First-principles data

HSE06 gives HfFe$_{6}$Ge$_{4}$Si$_{2}$ in P6/mmm (remark: doubtful: this method may have relaxed the cell to another structure than the given one) an E$_{form}$ of -0.2 eV/atom.
rev-vdW-DF2 gives InSbSSe2 in P3m1 an E$_{form}$ of -0.4 eV/atom.
PBEsol predicts that In6GaN2Sb5 in R3m has an E$_{form}$ of 0.2 eV/atom.
r²SCAN gives Sn$_{3}$AsO$_{4}$F$_{3}$ in R3 an E$_{form}$ of -1.8 eV/atom.
r²SCAN gives NpCuNO in P4/nmm (remark: doubtful: it includes the strain energy of another functional's geometry) an E$_{form}$ of -1.5 eV/atom.
r²SCAN predicts that Cs$_{2}$NaNF$_{6}$ in Fm$\bar{3}$m has an E$_{form}$ of -1.7 eV/atom.
r²SCAN-L gives Y2NiGe6 in Amm2 (remark: doubtful: it includes the strain energy of another functional's geometry) an E$_{form}$ of -0.5 eV/atom.
PBEsol predicts that alpha-B$_{2}$O$_{3}$ in P3$_{1}$21 (relaxed from P3121) has an E$_{form}$ of -2.4 eV/atom. When it is measured, the formation enthalpy is -302 kcal/mol, or -2.62 eV/atom (α, hexagonal, 298 K).
PBEsol gives PbGe$_{2}$H$_{6}$ in C2/m an E$_{form}$ of 0.3 eV/atom.
SevenNet-0 (machine-learned potential) gives NbRh2Cu3Al2 in P3m1 an E$_{form}$ of -0.4 eV/atom.
SCAN predicts that GaAl$_{4}$N$_{2}$As$_{3}$ in I$\bar{4}$m2 (remark: doubtful: it includes the strain energy of another functional's geometry) has an E$_{form}$ of -0.6 eV/atom.
r²SCAN predicts that Ag2HgGeS2Te2 in Aem2 has an E$_{form}$ of -0.2 eV/atom.
rev-vdW-DF2 predicts that TaW3S2Se6 in P-6m2 has an E$_{form}$ of -0.7 eV/atom.
GAM gives InSbSe2 in P4/mmm an E$_{form}$ of -0.1 eV/atom.
rMS-RPBEl predicts that Hg$_{3}$Be$_{2}$S$_{5}$ in R3m (remark: doubtful: it includes the strain energy of another functional's geometry) has an E$_{form}$ of -0.3 eV/atom.
LDA gives Ir2CuAl4 in R-3m (remark: doubtful: it includes the strain energy of another functional's geometry) an E$_{form}$ of -0.7 eV/atom.
r²SCAN-L gives Na$_{3}$SbTe$_{4}$ in Cmmm (remark: doubtful: it includes the strain energy of another functional's geometry) an E$_{form}$ of -0.6 eV/atom.
AM05 predicts that La4Ni6Rh2SiGe7 in I-42m (remark: doubtful: it includes the strain energy of another functional's geometry) has an E$_{form}$ of -0.8 eV/atom.
PBEsol predicts that Co$_{3}$Pd$_{2}$Fe$_{3}$ in P3m1 has an E$_{form}$ of 0.1 eV/atom.
PBEsol predicts that SnCu$_{2}$SeS$_{2}$ in C2/m has an E$_{form}$ of -0.2 eV/atom.
r²SCAN predicts that Mn$_{4}$SnSe$_{8}$ in R$\bar{3}$m (moments aligned ferromagnetically) has an E$_{form}$ of -0.7 eV/atom.
r²SCAN gives LiYRhSb in F-43m an E$_{form}$ of -0.9 eV/atom.
optB88-vdW gives Ag12In3Sn in P4/mmm (remark: doubtful: it includes the strain energy of another functional's geometry) an E$_{form}$ of 0.0 eV/atom.
HSE06 predicts that YAu$_{4}$Ga in Cmmm (remark: doubtful: it includes the strain energy of another functional's geometry) has an E$_{form}$ of -0.5 eV/atom.
r²SCAN predicts that Co$_{2}$FePd in P4/nmm has an E$_{form}$ of -0.1 eV/atom.
PBEsol gives Ta$_{3}$B$_{4}$ in Immm an E$_{form}$ of -0.8 eV/atom.
r²SCAN+rVV10 predicts that GeSe3 in P21/m has an E$_{form}$ of -0.1 eV/atom.
PET-OMat-S+D3(BJ) (machine-learned potential) gives HfZr$_{2}$S$_{5}$Te in P1 (ordering with P1 symmetry, 44% of pairs unlike) an E$_{form}$ of -1.5 eV/atom.
RPA@r²SCAN predicts that Ga$_{4}$AlPN$_{6}$ in R3 has an E$_{form}$ of -0.5 eV/atom.
PBEsol predicts that CaRhCoSnSi in Imm2 has an E$_{form}$ of -0.6 eV/atom.
MS-PBEl predicts that Hf$_{4}$ZrFe$_{5}$ in P4/mmm (remark: doubtful: it includes the strain energy of another functional's geometry) has an E$_{form}$ of -0.3 eV/atom.
rSCAN gives HfPdNiGa in F$\bar{4}$3m (remark: doubtful: it includes the strain energy of another functional's geometry) an E$_{form}$ of -0.6 eV/atom.